DFT results

Sc2Mn2CSi2(100) surface [I4/mmm], slab thickness = 3.8 Å
functional: DFT-r2SCAN
magnetic moment per atom: 1.13 μB/atom

DyTlSe2 [R-3m]
functional: PBEsol+SOC
magnetic moment per atom: 1.20 μB/atom

RhCo(110) surface [I41/amd], slab thickness = 9.0 Å
functional: EV93
magnetic moment per atom: 1.43 μB/atom

ErV2Ga4 [I4/mmm]
functional: DFT-r2SCAN
magnetic moment per atom: 0.44 μB/atom

FePd3Cu [Cmcm], (100) surface, 3.9 Å film
functional: DFT-PBEsol
magnetic moment per atom: 0.87 μB/atom

V2FePt3 [Cmmm]
functional: r2SCAN+rVV10
remark: not the ground state
magnetic moment per atom: 0.48 μB/atom

HfZr2Co3(10-10) surface [P-3m1], slab thickness = 11.5 Å
functional: DFT-r2SCAN
remark: doubtful
magnetic moment per atom: 0.43 μB/atom

GdCuIn(10-10) surface [P-62m], slab thickness = 12.8 Å
functional: DFT-r2SCAN
magnetic moment per atom: 2.65 μB/atom